Computed values

V5CN4 (space group R-3m, No. 166), +1% biaxial strain parallel to (11-20) by PBEsol → density of states within about 0.2 eV of the Fermi level 0.741 states/eV per atom, energy relative to the unstrained cell 3.423 meV/atom, mean in-plane stress, positive in tension 6.257 GPa
TaReS2Se2 (space group P3m1, No. 156) by PBE+D3(BJ) → density of states within about 0.2 eV of the Fermi level 0.711 states/eV per atom, spin polarisation near the Fermi level 9.25 %, largest spin moment on one atom 0.241 μB
Fe-Co-Ni compound FeCoNi (space group P3m1, No. 156), +1.5% biaxial strain parallel to (0001) by r2SCAN → density of states within about 0.2 eV of the Fermi level 1.070 states/eV per atom, mean Fermi velocity 2.797 10⁵ m/s, spin polarisation near the Fermi level -74.07 %, largest spin moment on one atom 2.871 μB
Heusler Ni2MgSn by PBEsol → density of states within about 0.2 eV of the Fermi level 0.492 states/eV per atom, mean Fermi velocity 6.571 10⁵ m/s, shear modulus (Hill average) 53.21 GPa, Young's modulus (Hill average) 140.4 GPa, elastic constant C11 162.2 GPa, elastic constant C12 112.9 GPa
Al-Cu compound AlCu (space group R-3m, No. 166), +0.5% biaxial strain parallel to (10-10) by r2SCAN → density of states within about 0.2 eV of the Fermi level 0.297 states/eV per atom
hafnium sulfide Hf2S (space group P63/mmc, No. 194), -2.4% biaxial strain parallel to (0001) by AM05 → density of states within about 0.2 eV of the Fermi level 0.476 states/eV per atom
ZnSbAsO (space group P4/nmm, No. 129) by r2SCAN → density of states within about 0.2 eV of the Fermi level 0.100 states/eV per atom
HfWO4 (space group P4/mmm), +0.75% uniaxial strain along [001] by PBEsol → density of states within about 0.2 eV of the Fermi level 0.732 states/eV per atom, energy relative to the unstrained cell 0.892 meV/atom, uniaxial stress, positive in tension 3.715 GPa
B1 ZrN by PBE+SOC → density of states within about 0.2 eV of the Fermi level 0.337 states/eV per atom, mean Fermi velocity 10.06 10⁵ m/s
LaRu3SiSb (space group P-6m2, No. 187), [1-100] axis strained uniaxially by -0.8% by PBE → density of states within about 0.2 eV of the Fermi level 0.874 states/eV per atom
Na-Bi compound NaBi2 (space group Fd-3m, No. 227) by PBE (remark: doubtful) → density of states within about 0.2 eV of the Fermi level 0.637 states/eV per atom
gold oxide AuO2 (space group Cmcm, No. 63), +1.5% biaxial strain parallel to (001) by PBE+D3(BJ) → density of states within about 0.2 eV of the Fermi level 0.777 states/eV per atom, energy relative to the unstrained cell 3.149 meV/atom, mean in-plane stress, positive in tension 2.743 GPa